DFT results

LaPd2Au (P4/mmm, no. 123); DFT (r2SCAN); mean Bader atomic volume of lanthanum 18.4 Å^3; mean Bader atomic volume of palladium 19.0 Å^3; mean Bader atomic volume of gold 21.9 Å^3